tetragonal PbTiO3 (space group P4mm), Ti on Pb's site by DD-RSH-CAM (remark: further charges may be stable) => transition level above valence band (+2/+1) 1.47 eV, transition level below conduction band (+2/+1) 2.38 eV, transition level above valence band (+1/0) 2.55 eV, transition level below conduction band (+1/0) 1.30 eV
CsNO2 (space group P3_121, trigonal), Na incorporated on the Cs sublattice by r2SCAN with HSE06 band edges => transition level above valence band (+1/0) 1.56 eV, transition level below conduction band (+1/0) 2.73 eV
Al2Si2O7 (space group C2/c, monoclinic), Al on the Si site by DD-RSH-CAM => transition level above valence band (+1/0) 1.32 eV, transition level below conduction band (+1/0) 8.37 eV, transition level above valence band (0/-1) 3.56 eV, transition level below conduction band (0/-1) 6.13 eV
high-temperature WLa2O6, F incorporated on the O sublattice, Wyckoff site 2a, x = 0, y = 0.01, z = 0.54 by r2SCAN with HSE06 band edges (remark: further charges may be stable) => transition level above valence band (+1/0) 3.52 eV, transition level below conduction band (+1/0) 0.82 eV
Ga4LaNaS8 (space group Fddd, orthorhombic), Mg incorporated on the Ga sublattice, 32h position, fractional coordinates 0.09, 0.3, 0.25 by HSE06 (remark: further charges may be stable) => transition level above valence band (+1/-1) 0.45 eV, transition level below conduction band (+1/-1) 2.77 eV
PdSeO3 (space group C2/m, monoclinic), F incorporated on the O sublattice, 8j site at (0.22, 0.31, 0.71) by DD-RSH-CAM => transition level above valence band (+1/0) 2.24 eV, transition level below conduction band (+1/0) 1.49 eV, transition level above valence band (0/-1) 3.45 eV, transition level below conduction band (0/-1) 0.28 eV
wurtzite AlN (space group P6_3mc, hexagonal), pair made of H in an interstitial position and the N self-interstitial by PBE0 (remark: H_i–N_i(-4) may not be converged) => transition level above valence band (-2/-4) 5.78 eV
Sn2PtFeTa2 (space group I-42d, tetragonal), B incorporated on the Sn sublattice by r2SCAN with HSE06 band edges (remark: further charges may be stable) => transition level above valence band (0/-1) 0.07 eV, transition level below conduction band (0/-1) 1.33 eV
VZn2BiO6 (space group P-1, triclinic), Zn on the Bi site by HSE06 => transition level above valence band (+1/0) 0.77 eV, transition level below conduction band (+1/0) 3.28 eV, transition level above valence band (0/-1) 1.01 eV, transition level below conduction band (0/-1) 3.04 eV
TiZrBa2O6 (space group Fm-3m, cubic), Ti on the Zr site by HSE06 => transition level above valence band (+2/0) 1.01 eV, transition level below conduction band (+2/0) 2.86 eV, transition level above valence band (0/-1) 3.67 eV, transition level below conduction band (0/-1) 0.20 eV
ZnCdO2 (space group Pna2_1, orthorhombic), In incorporated on the Cd sublattice by HSE06 => transition level above valence band (+1/0) 1.58 eV, transition level below conduction band (+1/0) 0.02 eV
Ti2HfCaO7 (space group P-1, triclinic), missing Ca atom, 2i Wyckoff site with reduced coordinates (0.0, 0.25, 0.01) by HSE06 => transition level above valence band (+4/+2) 0.46 eV, transition level below conduction band (+4/+2) 4.17 eV, transition level above valence band (+2/+1) 1.20 eV, transition level below conduction band (+2/+1) 3.43 eV
Ca4CN4 (space group Pnma, orthorhombic), Li incorporated on the Ca sublattice, Wyckoff 4c, x = 0.11, y = 0.25, z = 0.17 by r2SCAN with HSE06 band edges => transition level above valence band (+3/0) 0.51 eV, transition level below conduction band (+3/0) 2.28 eV, transition level above valence band (0/-1) 0.82 eV, transition level below conduction band (0/-1) 1.96 eV
Zr2ON2 (space group P1, triclinic), S incorporated on the N sublattice, Wyckoff site 1a, x = 0.49, y = 0.8, z = 0.52 by r2SCAN with HSE06 band edges => transition level above valence band (+1/0) 2.64 eV, transition level below conduction band (+1/0) 0.01 eV
AgLa2P2O (space group C2/m, monoclinic), Cl incorporated on the O sublattice by r2SCAN with HSE06 band edges (remark: further charges may be stable) => transition level above valence band (+1/0) 0.57 eV, transition level below conduction band (+1/0) 0.01 eV
BaSi7P10 (space group P1), Ba vacancy by HSE06 => transition level above valence band (+2/-1) 0.59 eV, transition level below conduction band (+2/-1) 0.79 eV, transition level above valence band (-1/-2) 0.72 eV, transition level below conduction band (-1/-2) 0.66 eV